Computed values

Formula & Space group & System & Functional & Remark & Highest-frequency Γ mode without LO–TO splitting [cm^-1] & observed \\
\hline
SnHfCd$_2$O$_6$ & R3 & - & DFT-PBE & without LO-TO splitting & 700 & - \\
ZrTi$_2$CaO$_6$ & Fm-3m & - & SevenNet-l3i5 (machine-learned potential) & without LO-TO splitting & 834 & - \\
InHgO & P4/mmm & - & DFT-PBEsol & without LO-TO splitting & 228 & - \\
NbC & P-6m2 & - & DFT-PBE & without LO-TO splitting & 480 & NbC (Fm-3m): zone-centre TO phonon = 17 THz (zone-centre optical mode, TO and LO not distinguished) \\
NaSr2SiI & P4mm & - & vdW-DF-C09 & without LO-TO splitting & 326 & - \\
Zr2SiGe & Pmmm & - & DFT-PBE & without LO-TO splitting & 316 & - \\
NbTaC$_2$ & P4/mmm & - & DFT-PBE & without LO-TO splitting & 597 & - \\
ZrHfGe$_2$O$_8$ & C222 & - & SevenNet-l3i5 (machine-learned potential) & without LO-TO splitting & 826 & - \\
Ga$_2$InLuO$_6$ & P-3m1 & -2% isotropic strain within the (0001) plane & DFT-PBEsol & without LO-TO splitting & 674 & - \\
Hg$_4$S$_2$SeTe & P3m1 & - & DFT-PBE & without LO-TO splitting & 246 & - \\
Pb$_2$SeTe & P4/mmm & +0.75% axial strain in the [110] direction & DFT-PBE & without LO-TO splitting & 77 & - \\
TaAu$_3$S$_2$Te$_2$ & Cmm2 & - & MACE-MPA-0 (machine-learned potential) & without LO-TO splitting & 325 & - \\
AsSbSe$_2$Te & R3m & - & DFT (LDA) & without LO-TO splitting & 208 & - \\
δ-VN & - & - & DFT (LDA) & without LO-TO splitting & 407 & - \\
MgCuS$_2$ & C2/m & - & PET-OMAD-S (machine-learned potential) & without LO-TO splitting & 317 & - \\
Nb3ZrN4 & C2/m & - & PET-MAD-S 1.6 (machine-learned potential) & without LO-TO splitting & 561 & - \\